Simulation summary

With PBE, we obtain for MnFeCo2Ni4 (Pmm2) (-2% uniaxial strain along [100]) a net spin moment of 1.40 Bohr magnetons per atom.